DFT results

* interface between Ti5Ge3 and CdS(0001): r2SCAN interfacial energy per unit area (γ_int) -0.478 J/m2
* MoO3(100)/ε-GaSe(0001): r²SCAN+rVV10 ideal work of separation (W_sep) 0.180 J/m2, minimum atom–atom distance between film and substrate 3.11 Å, interface dipole Δ 1.32 eV
* CdSTe (Te content 43.75%)–Zn0.25Cd0.75Se0.75Te0.25 heterointerface, coherently strained to (001)-oriented ZnTe: HSE06 + spin-orbit coupling barrier height for electrons going from CdS0.5625Te0.4375 to Zn0.25Cd0.75Se0.75Te0.25 -0.0353 eV, barrier height for holes going from CdS0.5625Te0.4375 to Zn0.25Cd0.75Se0.75Te0.25 0.0358 eV, calculated band gap E_g of CdS0.5625Te0.4375 1.29 eV, calculated band gap E_g of Zn0.25Cd0.75Se0.75Te0.25 1.29 eV
* Zn2SnO4(001) [spinel (100)]/InN(11-20): r²SCAN+rVV10 ideal work of separation (W_sep) 1.84 J/m2, minimum atom–atom distance between film and substrate 1.93 Å, interface dipole Δ 0.475 eV
* YNi2(110)/SrTiO3(110): r²SCAN+rVV10 minimum atom–atom distance between film and substrate 1.86 Å, interface dipole Δ -0.352 eV
* Ir2P(100)/TiAl3(001): r²SCAN+rVV10 ideal work of separation (W_sep) 6.77 J/m2, minimum atom–atom distance between film and substrate 2.60 Å, contact potential V_c 0.954 eV
* film of CdBr2(0001) [4H polytype] on RbYS2(0001): r²SCAN+rVV10 with HSE06 band edges barrier height for holes going from CdBr2 to RbYS2 -3.49 eV, barrier height for electrons going from RbYS2 to CdBr2 -2.82 eV
* PbGe2O6 [P-31m, No. 162]: derived from HSE06 and from an estimate of the branch point (r²SCAN) shifted branch-point energy relative to the conduction band minimum 1.830 eV